{"formula": "interstitially incorporated H close to where the SiO2 film meets the 4H-SiC(1-100) substrate", "case": "host a-SiO2, depth from interface 1: 0.9 Å, bonded neighbors: 1 O at q = +1, 1 O at q = -1", "xc": "HSE06", "remark": "one site in one model; the H stays a proton, with its electrons on the stack's own atoms; this method missed its lab check", "isotropic C-13 HFC of the atom with the most spin, q = 0 [MHz]": 114.4}